Compound & Symmetry & System & Functional & Remark & Result \\
\hline
uncovered (0001) face of ruthenium & - & C atom (in C5H4; bonded to H and 2 C, and to Ru of the surface; C-C 1.41 to 1.47 Å, C-surface Ru 2.46 Å; one of 2 alike) of the adsorbed product of the step C5H5* → C5H4* + H* (earlier: Cp is adsorbed alone), coverage 0.99 per nm² & RPBE ΔSCF on r²SCAN+rVV10 geometries & not checked against measurements; the product may have lower forms & core-level C 1s binding-energy shift (relative to C bonded to H and 2 C in gaseous CpH, 1.35 and 1.46 Å from its heavy neighbours, after adding the adsorbate-free surface's work function) -1.31 eV \\
the reaction CH2NH* → CH2* + NH* on Mo(110) & - & - & harmonic transition-state theory on optB88-vdW//rev-vdW-DF2 & the same calculation in rev-vdW-DF2 missed its lab check on barriers & log10 of the forward rate coefficient in s⁻¹ at 200 °C 6.3; log10 of the forward rate coefficient in s⁻¹ at 300 °C 7.5; log10 of the forward rate coefficient in s⁻¹ at 400 °C 8.4; log10 of the site-normalized backward rate constant in s⁻¹ at unit coverages, 300 °C -2.9; log10 of the reactive sticking probability at 300 °C 0.0 \\
the gas-phase ion-pair formation e⁻ + WCl3(OH) → WCl3⁺ + OH⁻ + e⁻ & - & - & ωB97M-V//ωB97X-D3(BJ) & not checked against measurements; a ground state's spin is unsure & reaction threshold energy from thermochemistry at 0 K 10.77 eV \\
wurtzite GaN & P63mc & vacancy-assisted diffusion of substitutional phosphorus on nitrogen sites, path: the lowest for long-range travel, charge +1 & DD-r²SCAN & a rival form or path lies close; not checked against measurements & lowest eigenvalue of the saddle-point elastic dipole tensor relative to the orientation-averaged ground state (positive for lattice expansion) -3.9 eV; ΔP_2 (ΔP_1 ≤ ΔP_2 ≤ ΔP_3), principal values of the saddle-point elastic dipole minus the orientation-averaged ground-state dipole, positive = expansive 0.0 eV; max. principal value of the migration dipole tensor, transition state minus orientational average of the ground state (> 0 for expansion) 14.4 eV \\